compound; symmetry; system; functional; remark; result; experiment
silicon-I; -; -; PBE0; -; theoretical minimum direct band gap 3.953 eV; smallest direct gap = 3.5 eV (single crystal, approximate)
SiGe5N8; Pm; -; LDA; -; ΔEf -0.64 eV/atom; -
trigonal C1 Pb1 Pt1 Sn1; No. 156; at the lattice parameters of GePbCSn; PBEsol; -; density of states within about 0.2 eV of the Fermi energy 0.551 states/eV per atom; -
Ti4SeS7; -; sheet, -1.5% uniaxial strain along a shortest lattice vector; PBEsol; -; work function φ 5.68 eV; -
trigonal C1 Ge3 Si2; No. 156; under biaxial strain of +2% in the (11-20) plane; PBEsol; -; εzz (z normal to the (11-20) plane) -1.144 %; -
orthorhombic O2 Sn1 Sr1; No. 36; -; HSE06; -; theoretical minimum direct band gap 1.605 eV; -
rhombohedral Al2 Ba1 O6 Ti1; No. 155; -; optB86b-vdW; -; theoretical band-gap energy 1.57 eV; -
monoclinic Hf1 O8 V3; No. 8; -; PET-OMat-S (machine-learned potential); without LO-TO splitting; ω_max(Γ) 870 cm⁻¹; -